Compound; Case; Functional; Mean electron effective mass [m_e]
GaGe2SbS5; sheet, on the lattice of ScGe2SbS5; AM05; 0.18